First-principles data

When In₂C₃N₆ (space group R3̄c) is calculated with r²SCAN, on the structure from HSE06, of the electrons alone, at long wavelengths, the refractive index n (r2SCAN) is 1.950 and the birefringence calculated with r²SCAN is 0.573.

We ran r²SCAN, on the structure from HSE06, of the electrons alone, at long wavelengths on scheelite-type MoSrO₄ and found that its refractive index n (r2SCAN) is 1.840 and its birefringence calculated with r²SCAN is 0.001. When MoSrO4 (I41/a) is measured, the refractive index is 1.94 (scheelite, single crystal).